Simulation summary

SrGa2O4 in C2
functional: r²SCAN+D3(BJ)
remark: doubtful: it includes the strain energy of another functional's geometry
formation enthalpy: -2.47 eV atom⁻¹

ZrSnNa$_2$S$_4$ in No. 10
functional: HSE06
formation enthalpy: -1.28 eV atom⁻¹

InTl$_3$P$_2$Sb$_2$ in No. 5
functional: HSE06
formation enthalpy: 0.04 eV atom⁻¹

FeBi2 in Pnnm
functional: optB88-vdW
remark: doubtful: it includes the strain energy of another functional's geometry
formation enthalpy: 0.36 eV atom⁻¹